DFT results

We ran r²SCAN on CoMnB₂ [#51] and found that its density is 6.98 g/cm³, its energy above competing phases is 69 meV/atom, its cohesive energy is 5.39 eV/atom and its states at Fermi level is 0.27 per eV per atom.

We ran r²SCAN on the (001) facet of AuPtDy [#63] and found that its surface energy is 1.27 J/m2.